{"formula": "Cs2AsF5", "sg": "I4mm", "xc": "LDA", "volume [Å³/atom]": 20.4}
{"formula": "CdZn3Se4", "sg": "R3m", "xc": "r2SCAN", "volume [Å³/atom]": 24.2}
{"formula": "Pb₂MgSSe₂", "sg": "Imm2", "xc": "TM", "volume [Å³/atom]": 25.1}
{"formula": "ZnSnP₂", "sg": "P4̄m2", "case": "(001)-plane biaxial strain: +0.8%", "xc": "PET-MAD-S 1.6 (machine-learned potential)", "volume [Å³/atom]": 22.9}
{"formula": "PtPbS", "sg": "Pca2₁", "xc": "PBEsol", "volume [Å³/atom]": 20.1}
{"formula": "Lu₂Te₃", "sg": "P2₁/m", "xc": "PBEsol", "volume [Å³/atom]": 31.9}
{"formula": "NaICl₂", "sg": "P6₃/mmc", "xc": "PBEsol", "volume [Å³/atom]": 31.9}
{"formula": "B₂PSb", "sg": "R3m", "xc": "HISS+SOC", "volume [Å³/atom]": 14.5}